Simulation summary

* tetragonal ZrO2:Lu,Ta (P42/nmc, 3.12% Lu and 3.12% Ta relative to all cations), zero pressure, one Zr30LuTaO64 SQS: DFT-LDA (remark: the same calculation in r2SCAN+rVV10 missed its lab check; functionals disagree widely) average clamped static dielectric constant 42.3, ε_min^S (static, smallest principal value) 21.1, intermediate principal value of the clamped static dielectric tensor 51.0, highest principal static relative permittivity at constant strain 55.0
* Cl-Ge(111) with one Ge-Cl bond on each topmost Ge atom, recoil ejection of Cl from the surface, PKA: outermost Cl with 1 Cl–Ge bond to the surface, direction: outward normal, cell: 1.25 nm², temperature: 0 K: r2SCAN meta-GGA (remark: this method missed its lab check on differences between elements' cohesive energies) frozen-geometry removal energy E_rem of neutral Cl 3.50 eV
* the gas-phase dissociative electron attachment e⁻ + MoCl2(NH2) → MoCl2⁻ + NH2: PBE0-D3(BJ)//ωB97X-D3(BJ) (remark: not checked against measurements) thermodynamic threshold (T = 0 K) 1.22 eV
* Ni2Si (space group Pnma): DFT (PBEsol) (remark: not checked against measurements) total Fermi surface area, summed over both spins 27.1 Å⁻², mean Fermi velocity v_F 4.34 ×10⁵ m/s, DOS at E_F 0.529 states/(eV atom)
* hexagonal osmium (space group P6_3/mmc), free-standing [2-1-10] nanowire (d = 0.96 nm), periodic cell containing 14 atoms: PBEsol + non-self-consistent spin-orbit coupling on rescaled r2SCAN geometries (remark: functionals differ widely on its moments) DOS at E_F 1.01 states/(eV atom)
* bare monoclinic HfO2 (-111) slab, band of the Hf-Cl stretch of Cl bonded to Hf (one mode per cell) at the reacting site after the step HfCl4 → HfCl3* + Cl*, in-plane cell area of 1.3 nm²: DFT (PBEsol) (remark: the product may have lower forms) average bond length for the stretching mode 2.307 angstrom
* formation of Ta(NH)* and HN(CH3)2* from Ta(HN(CH3)2)(NH)* on the N-terminated (10-11) facet of ε-phase TaN: RPBE//rev-vdW-DF2 (remark: the barrier may be too low, as DFT didn't follow the whole path; the barrier may be far too high, as the path may not begin at the reactant's lowest pose) activation energy from the adsorbed reactant 1.25 eV
* amorphous SiO2 with 4.1×10¹⁴ OH/cm², reaction O-H* + Ru(tmm)(CO)3 → O-Ru(CO)3(tmm·H)* (Ru(tmm)(CO)3 = tricarbonyl(trimethylenemethane)ruthenium) at a full inhibitor layer of butyl(dimethylamino)dimethylsilane (bound by SiMe2(nBu)(NMe2) + H* → SiC6H15* + C2H7N; 2.1 per nm²), 1.45 nm² surface unit cell, gas-phase pressure of 10 Pa: transition-state theory on ωB97M-V//r2SCAN+rVV10 (remark: not checked against measurements; from a constrained structure, not a true saddle; one patch of a glass that a learned potential made; the product can fall back, so it assumes a further step that takes 1 s; the slab has a lower form; with estimated vibrations) log10 of the net rate per site in s⁻¹ at 150 °C, ignoring competing reactions -15.5, log10 of the net rate per site in s⁻¹ at 250 °C, ignoring competing reactions -14.7, log10 of the net rate per site in s⁻¹ at 350 °C, ignoring competing reactions -14.7
* pyridine adsorbed on bare GaN(10-10), coverage 1.01 × 10¹⁴ cm⁻², molecular state: rev-vdW-DF2//r2SCAN+rVV10 (remark: not checked against measurements) adsorption energy E_ads (negative = exothermic) -1.53 eV
* a-InGaZnO4 surface, no adsorbates, etch step *GaF2 + HF(g) → *GaF2-F + H (on 1 O) (HF splitting its H-F bond; once the site has reacted with 2 HF), surface area of 1.16 nm² per cell: rev-vdW-DF2//r2SCAN+rVV10 (remark: not checked against measurements; a lower path may exist; a surface atom is also pulled from its site; one patch of a glass that a learned potential made) ΔE‡ relative to the adsorbed state 0.56 eV, saddle-point energy relative to the separated reactants 0.05 eV
* substitutional Zr on the Nb site at the 180° (11-20) domain wall of LiNbO3 (R3c), wall of Y type, charge -1, defect at (0, 0, 0) in the non-polar parent phase's rhombohedral cell, coverage of one defect per 82 Å² of wall: HSE06 on r2SCAN+rVV10 geometries (remark: not checked against measurements; uncorrected for its images' field, which can attract the wall) activation energy for the domain wall to step through the defect (easier direction) 0.099 eV, energy barrier for the domain wall to step through the defect in the harder direction 0.099 eV, highest overall energy barrier for domain-wall motion past the defect in the easier direction 0.299 eV, overall energy barrier for the domain wall to pass the defect, harder direction 0.301 eV
* first transition state in the aqueous cleavage of the Si-H bond of Si(NH2)3-H (a cluster model of hydrogen-rich nitride or polysilazane) by water, 3 further explicit waters, in pure water, associative path; at this point: Si-O forms and H transfer: B3LYP-D4/C-PCM interatomic distance r(Si-H) for the bond to the departing group 1.488 angstrom, absolute value of the imaginary frequency 98 cm⁻¹, length of the partially formed Si-O bond 2.458 angstrom, angle between the forming bond and the leaving-group bond 174 deg
* gaseous CF4, name: carbon tetrafluoride: binary-encounter-Bethe (BEB) theory on Hartree-Fock orbitals with an ωB97M-V threshold (remark: not checked against measurements; its ionization threshold is unsure) σ_ion (total, electron impact, 20 eV) 0.311 Å², σ_ion (total, electron impact, 30 eV) 1.73 Å², σ_ion (total, electron impact, 50 eV) 3.70 Å², σ_ion (total, electron impact, 70 eV) 4.68 Å², σ_ion (total, electron impact, 100 eV) 5.25 Å², σ_ion (total, electron impact, 200 eV) 5.08 Å²
* gas-phase reaction Ta(OMe)5 + NH3 → Ta(NH2)(OMe)4 + MeOH: ωB97M-V//PBE0-D3(BJ) (remark: not checked against measurements; the saddle lies below the separated products; the barrier from the reactants' complex may be much higher) enthalpy of activation at 298 K (one step, relative to separated reactants) 11.6 kJ mol⁻¹, one-step Gibbs activation energy at 298 K and 1 bar with respect to the free reactants 61 kJ mol⁻¹, one-step Gibbs activation energy at 500 K and 1 bar with respect to the free reactants 95 kJ mol⁻¹, one-step Gibbs activation energy at 700 K and 1 bar with respect to the free reactants 128 kJ mol⁻¹
* isolated neutral As–Zr atom pair, lowest-energy electronic solution found, classical scattering integral over the repulsive part of the pair potential, energy as E_CM: scalar-relativistic LDA (remark: not checked against measurements) transport cross section at 100 eV 4.45 Å², transport cross section at 300 eV 2.75 Å², transport cross section at 1000 eV 1.47 Å², transport cross section at 3000 eV 0.787 Å²
* amorphous oxide of Ga and Zn in the atomic ratio 1:1, O atom (neighbours Ga at 1.87 Å (which has 5 O), Zn at 1.92 Å (4 O), Zn at 1.95 Å (4 O); 5.95 Å from the defect) at an O vacancy holding one H (charge 0; as H on metal; the missing O was bonded to 2 Ga and 1 Zn; nearest metals Zn at 1.8 Å, Ga at 1.9 Å, Zn at 2.5 Å, Ga at 2.8 Å and Ga at 3.3 Å): LAK on r2SCAN geometries (remark: not checked against measurements; a learned potential made the glass; this form is never the stable one in HSE06) A_iso(¹⁷O) -79.0 MHz, ¹⁷O hyperfine principal value (smallest in magnitude) -67.0 MHz, intermediate-magnitude principal value of the ¹⁷O hyperfine tensor -67.0 MHz, largest-magnitude ¹⁷O A-tensor principal component -102 MHz
* CNC(CH2)NC adsorbed on Rh(111) precovered with 9.9 O per nm², 1.01 nm² cell: rev-vdW-DF2 (remark: the layer rearranges into a higher form than its reference, and a lower one may exist; the search may have missed a lower arrangement of the layer) minimum adsorbate–surface C–Rh distance 1.87 angstrom, maximum C–N bond distance in the adsorbate 1.41 angstrom, r(C–C) within the adsorbate 1.35 angstrom, intramolecular C–H bond length of the adsorbed species 1.09 angstrom
* non-crystalline In–Ga–Zn oxide with [In]:[Ga]:[Zn] = 4:1:1, Ga atom (bonded to 4 O; 3.62 Å from the defect) at interstitial H (charge +1; as a hydroxyl; nearest metals In at 2.3 Å, In at 2.6 Å, Zn at 2.6 Å, In at 2.6 Å and In at 2.8 Å): LAK on r2SCAN geometries (remark: such values missed their lab check; a learned potential made the glass) C_Q (e²qQ/h) of ⁷¹Ga 12.4 MHz
* otherwise clean 2×2 adatom reconstruction of Si(111), reaction H* + H* → H2(g) (recombinative desorption) at an adatom and the nearest rest atom (Ge-H and Ge-H), A = 1.54 nm² per surface cell: HSE06-D3(BJ)//r2SCAN+rVV10 (remark: not checked against measurements; includes a rearrangement after desorption) ΔE_des of the gaseous product -0.20 eV
* AlCp adsorbed on Al-terminated θ-CuAl2(001) precovered with 10.9 Al per nm², in-plane cell area 1.46 nm²: rev-vdW-DF2 (remark: this method missed its lab check on clean surfaces; it binds differently on the clean surface) E_ads − E_ads(clean surface), positive if weaker -0.42 eV
* amorphous oxide of In and Ga in the atomic ratio 1:1, O atom (bonded to 2 In and 1 Ga; 3.24 Å from the defect) at interstitial H (charge +1; as a hydroxyl; nearest metals In at 2.7 Å, In at 2.7 Å, In at 2.9 Å, Ga at 2.9 Å and In at 3.0 Å): LAK on r2SCAN geometries (remark: such values missed their lab check; a learned potential made the glass) C_Q (e²qQ/h) of ¹⁷O 4.96 MHz
* bond scission in adsorbed C2H2 to give 2 CH* on the Al/Ni-terminated surface of NiAl(110): rev-vdW-DF2 (remark: this method missed its lab check) activation energy from the adsorbed reactant 1.49 eV, E_a,app (from the gas-phase reactant) -0.66 eV
* gas-phase dissociative ionization e⁻ + SiH(OMe) → SiH⁺ + OCH3 + 2 e⁻: ωB97M-V//ωB97X-D3(BJ) (remark: not checked against measurements) thermodynamic threshold (T = 0 K) 12.39 eV
* amorphous In-Ga-Zn oxide (In:Ga:Zn = 3:1:1), O atom (bonded to 2 In and 2 Ga at 1.87 to 2.56 Å), defect-free, quenched sample 2: r2SCAN with semicore states (remark: such values missed their lab check; a learned potential made the glass) C_Q (e²qQ/h) of ¹⁷O 4.43 MHz
* gas-phase ion-pair dissociation e⁻ + CH2FCH=CH2 → CH2FCCH2⁺ + H⁻ + e⁻, parent molecule: 3-fluoropropene: r2SCAN-D4//ωB97X-D3(BJ) (remark: not checked against measurements) thermodynamic threshold (T = 0 K) 11.81 eV
* bare Co(0001), reaction Ru(tmm)(CO)3 → Ru(tmm)(CO)2* + CO* (Ru(tmm)(CO)3 = tricarbonyl(trimethylenemethane)ruthenium), 0.84 nm² cell, gas at 10 Pa: transition-state theory on rev-vdW-DF2//r2SCAN+rVV10 (remark: this method missed its lab check on sticking probabilities; the adsorbed molecule has a nearly broken bond) log10 of the rate constant from the adsorbed state in s⁻¹ at 250 °C 11.2
* W in place of one Si atom 4.1 Å below the Si-terminated NbSi2(10-12) surface: rev-vdW-DF2 h_W above the clean-surface top atomic plane -3.96 angstrom, off-centre displacement of the tungsten atom 0.23 angstrom, distance between W and the closest Si atom 2.61 angstrom, distance between W and the closest Nb atom 2.62 angstrom, net Bader charge of W -0.06 e, greatest distance moved by a host atom 0.21 angstrom
* dissociative electron attachment to gas-phase GaFI2 yielding F⁻ and GaI2: B2GP-PLYP-D3(BJ)//ωB97X-D3(BJ) (remark: not checked against measurements) thermodynamic threshold (T = 0 K) 1.68 eV
* F-43m GaAs containing 6.9×10²⁰ cm⁻³ of Ge_As defects (3.12% of As sites), regularly spaced neutral dopants, constrained to the pristine r2SCAN cell, no SO coupling: TASK on r2SCAN geometries (remark: the same calculation in HSE06 missed its lab check) calculated energy gap change of the dopant-free host with an equal number of holes in a homogeneous neutralizing background 0.009 eV, increase in the optical gap ΔE_g,opt (undoped host, equal hole density in jellium) 0.429 eV, m*_h,opt of the undoped host at matched carrier density with jellium compensation 0.402 mₑ, ħω_p (unscreened, undoped host with jellium background, equal hole density) 1.54 eV
* cubic silicon carbide (space group F-43m), Ge_Si at the ISF on the (111) plane, defect charge of 0: r2SCAN (VASP) (remark: not checked against measurements; no larger than its uncertainty) change in the fault energy per 1% of sites (of the Si sites, estimated for a dilute random solution) 0.4 mJ/m²
* reactant complex of the gas-phase ligand exchange Cu(acac)2 + SiH3N(CH3)2 → Cu(N(CH3)2)(acac) + SiH3OC(CH3)(CHC(CH3)(O)), doublet; acac: acetylacetonate: ωB97X-D3(BJ) length of the Cu–O bond that is cleaved in the reaction 1.95 angstrom, Mayer bond order (MBO) of the Cu–O bond cleaved during the reaction 1.11, length of the Si–N bond that is cleaved in the reaction 1.75 angstrom, Mayer bond order (MBO) of the Si–N bond cleaved during the reaction 0.98, copper–nitrogen distance for the bond that the reaction forms 2.40 angstrom, Mayer bond order of the Cu–N bond formed in the reaction 0.14
* aqueous [TaF(OH)4(H2O)] complex, singlet octahedral complex: ωB97M-V/SMD//B3LYP-D4 with no outer waters q_IAO(Ta) 2.03 e, IAO-derived charge of ligand F -0.58 e, mean IAO fragment charge per hydroxido ligand -0.41 e, OH2 ligand group charge from intrinsic atomic orbital analysis 0.19 e, highest IAO charge on any H atom 0.442 e